1. bare Ni(111), ordered monolayer of the phosphonic acid C18H39O3P (R-PO(OH)2 → RPO3H* + ½ H2, R = octadecyl), 3.85 molecules per nm², 1 per cell: BEEF-vdW on rev-vdW-DF2 geometries (remark: not checked against measurements; uncertain by about 0.2 μB) adsorption-induced change in the spin magnetic moment of the ferromagnetic slab 0.2 μB per molecule
2. pristine Co(0001), ordered monolayer of the carboxylic acid C12H24O3 (R-COOH → RCOO* + ½ H2, R = 11-hydroxyundecyl), grafting density 5.44 molecules/nm², 2 per simulation cell: rev-vdW-DF2 (remark: not checked against measurements; uncertain by about 0.2 μB) adsorption-induced change in the spin magnetic moment of the ferromagnetic slab 0.0 μB per molecule